Calculated properties

| crystal | space group | case | method | remark | result |
|---|---|---|---|---|---|
| tetragonal Hf<sub>2</sub>TaSi<sub>2</sub> | #127 | - | PET-OMat-S (machine-learned potential) | - | mean atomic volume 17.3 Å3/atom |
| trigonal TiCuAgF<sub>8</sub> | #156 | under 12 GPa | MACE-MPA-0 (machine-learned potential) | - | mean atomic volume 12.1 Å3/atom |
| Pb2Cd6Se4Te3S | Fmm2 | - | WC | doubtful: it includes the strain energy of another functional's geometry | formation energy from the elements -0.39 eV/atom |
| HfTaNb4B8 | C2/m | +2.25% biaxial strain in the (001) plane | PET-MAD-S 1.6 (machine-learned potential) | - | strain energy per atom 18.08 meV per atom; half-trace of the in-plane stress tensor (compression negative) 11.84 GPa |
| cubic CuVO<sub>3</sub> | #204 | - | MACE-MPA-0 (machine-learned potential) | - | mean atomic volume 10.0 Å3/atom |
| cubic Ag<sub>7</sub>Ge | #225 | - | HSE06 | - | D(E) averaged from about 0.2 eV below to about 0.2 eV above E<sub>F</sub> 0.304 states/eV per atom |
| tetragonal CuPd<sub>5</sub>Cd<sub>2</sub> | #139 | - | r2SCAN | - | D(E) averaged from about 0.2 eV below to about 0.2 eV above E<sub>F</sub> 0.554 states/eV per atom |
| tetragonal FeIr<sub>4</sub>In<sub>3</sub> | #123 | -1.2% isotropic strain within the (001) plane | PBEsol | - | mean atomic volume 15.6 Å3/atom |